- sapphire (alumina), Pt at an interstitial site (Pt$_{\mathrm{i}}$), net spin 1 μB at charge -1 and 0 μB at charge -2, in a metastable form at charge -1: r²SCAN + one-dimensional multiphonon theory with HSE06 coupling (remark: one charge is never the lowest (negative U); one vibration describes it poorly; other routes probably dominate; such values missed their lab check badly, and real capture can be far faster) hole-capture cross section of the -2 charge state at 300 K, direct multiphonon process 3.4e-21 cm²
- A-type lanthanum oxide, N–Zr complex (N$_{\mathrm{O}}$–Zr$_{\mathrm{La}}$), charge +1, spin 1/2, on the O site with 6 La at a mean 2.73 Å, about C1 symmetry, nucleus: La with 6 O at 2.36 to 2.76 Å and 1 N at 2.81 Å, 2.81 Å from the atom with the most spin: r²SCAN on HSE06 geometries (remark: this charge is never the stable one) integrated spin magnetization in the atom's Voronoi volume 0.014 electrons
- gas-phase conversion of WOF$_4$ to WO(SiCl$_3$)F$_3$ via silylation by SiHCl$_3$ with release of HF: PBE0-D3(BJ)//ωB97X-D3(BJ) (remark: not checked against measurements) ΔH$_{rxn}$ at 298 K 120.6 kJ/mol
- the gas-phase dissociation Ni(CO)2(NCMe)⁻ → Ni(CO)2⁻ + MeCN, NCMe: acetonitrile: ωB97M-V//ωB97X-D3(BJ) (remark: not checked against measurements; the double hybrid and the other functionals disagree; the ion may have a lower form) energy change on dissociation at 0 K 0.66 eV
- tantalum carbide (Fm$\bar{3}$m), freestanding (100) thin film (t = 0.67 nm), 3 atomic layers: r2SCAN density of states at the Fermi level 0.287 states/(eV atom)
- sellaite (magnesium fluoride), W at an interstitial site (W$_{\mathrm{i}}$): DD-RSH-CAM (remark: a lower state may be missing; spin-orbit coupling matters here, and is left out; less sure for a partly filled d or f shell; the host's gap may be too wide; this method missed its lab check) charge-state transition level (4+/3+) referenced to the VBM 5.30 eV, charge-state transition level (4+/3+) under the CBM 8.91 eV, charge-state transition level (+/-) referenced to the VBM 11.01 eV, charge-state transition level (+/-) under the CBM 3.20 eV, charge-state transition level (-/2-) referenced to the VBM 13.16 eV, charge-state transition level (-/2-) under the CBM 1.05 eV
- gas-phase insertion transition state [SiCl(CH$_3$)$_3$···SiF$_2$]‡ leading to CH$_3$Si(CH$_3$)$_2$SiClF$_2$, singlet path: ωB97X-D3(BJ) Si···Cl separation in the bond undergoing cleavage 2.42 Å, Mayer bond index of the breaking Si···Cl bond 0.54, d(Si–Si) of the forming bond 2.59 Å, Mayer bond order for the newly forming silicon–silicon bond 0.64, r(Si–Cl) for the bond being formed 2.29 Å, Mayer bond order of the forming Si-Cl bond 0.69
- bare W(110) slab, surface W atom (bonded to 10 W, and to C and Ni of the adsorbate; level with the adsorbate-free surface's top heavy atom; one of 2 alike) beside the adsorbed product of the step Ni(CO)4 → Ni(CO)3* + CO*, coverage 0.88 per nm²: r²SCAN on r²SCAN+rVV10 geometries (remark: the product may have lower forms) ground-state q$_{Bader}$(W) 0.26 e, net Bader charge of the core-ionized tungsten atom, core-hole charge included -0.35 e, initial-state ΔBE(W 4f7/2) range across like atoms (max − min) 0.21 eV
- NH$_3$ coadsorbed with acac on Rh(211) (acac preadsorbed at 1.7 nm⁻²), 1.78 nm² cell, acac: acetylacetonate: rev-vdW-DF2 shortest adsorbate-to-substrate N–Rh bond distance 2.13 Å, maximum N–H bond distance in the adsorbate 1.04 Å
- hydroxylated monoclinic HfO2(-111), with 2.3 terminal OH and 2.3 bridging OH per nm², C atom (in C4H11O3Si; bonded to 2 H, O and C; one of 2 alike) of the adsorbed product of the step O-Si(OEt)3* + H2O → O-Si(OH)(OEt)2* + EtOH (earlier: Si(OEt)4 binds at O-H and loses OEt as EtOH), coverage 0.76 per nm²: PBEsol ΔSCF on r²SCAN+rVV10 geometries (remark: not checked against measurements; the product may have lower forms) C 1s CLS relative to the free Si(OEt)4 molecule, C bound to 2 H, O and C -0.83 eV
- SiO$_2$ on InGaZnO$_4$ (both amorphous), Si atom (bonded to 4 O at 1.58 to 1.63 Å; 3.0 Å from the defect's centre; 2.9 Å into the amorphous SiO2 from the interface) at an O vacancy with added F (charge +1; 5.7 Å into the amorphous SiO2 from the interface) in a stack: PBEsol ΔSCF on HSE06 geometries (remark: atoms' shifts narrowly missed their lab check; one small model of the interface; the frozen core made Si's shifts 12% too large in test molecules) Si 2p binding energy shift relative to the average inside the defect-free amorphous SiO$_2$ -0.06 eV, Si 2p initial-state shift with respect to the average binding energy in the interior of the amorphous SiO$_2$ without the defect 0.03 eV, final-state contribution to the Si 2p core-level shift relative to the mean line inside defect-free amorphous SiO$_2$ -0.09 eV
- W interstitial in a-Si$_3$N$_4$, charge +2, Fermi level at mid-gap, mean over cells' lowest sites: r²SCAN+rVV10 on r²SCAN geometries (remark: not checked against measurements; a learned potential made the glass; the guest binds to a flaw of the glass in some cells; the glass settled further in some cells) heat of solution relative to bulk W 3.87 eV, solution energy relative to a free tungsten atom -4.48 eV
- ruthenium (P6$_3$/mmc), ordered alloy with As substituting for 1 of 16 Ru atoms, neutral Ru15As cell of symmetry P-6m2, in tension along [0001], other stresses relaxed: r2SCAN (remark: run without spin, though a magnetic state lies lower at the highest stress) volume strain ε$_V$ in tension at ε = 11.1% 6.4 %, volume strain ε$_V$ in tension at ε = 12.5% 7.1 %, volume strain ε$_V$ in tension at ε = 15% 8.5 %
- post-reaction complex of the gas-phase protolysis Hf(CH$_3$O)$_4$ + HI → Hf(CH$_3$O)$_3$I + CH$_3$OH, singlet: ωB97M-V//ωB97X-D3(BJ) (remark: not checked against measurements) enthalpy minus the summed enthalpies of the isolated reactants, all at 298 K -88.4 kJ/mol
- cubic BN (F-43m) with Be on 6.25% of the B sites (5.3×10²¹ cm⁻³), periodic array of neutral dopants, at the undoped r2SCAN lattice, no spin-orbit coupling: HSE06 on r²SCAN geometries (remark: this method missed its lab check) calculated bandgap shift of the undoped host with the same number of holes and a uniform compensating background -0.043 eV, conductivity effective mass of the undoped host with an equal hole concentration in jellium 0.714 m₀, unscreened plasma energy E$_p$ of the host crystal with the same hole density compensated by jellium instead of dopant ions 3.20 eV
- solid Cr(C12H18)(CO)3 (C12H18 has SMILES Cc1c(C)c(C)c(C)c(C)c1C), molecular crystal, space group Pbca, 8 formula units per primitive cell: r²SCAN+rVV10//rev-vdW-DF2 (remark: the same calculation in rev-vdW-DF2 missed its lab check on differences between like compounds; melting and decomposition are ignored) log10 VP (Pa, 25 °C) -6.0, log10 VP (Pa, 125 °C) -0.4, log10 VP (Pa, 175 °C) 1.4, log10 VP (Pa, 225 °C) 2.9, sublimation temperature T$_{sub}$ at a vapour pressure of 1 mmHg 470 K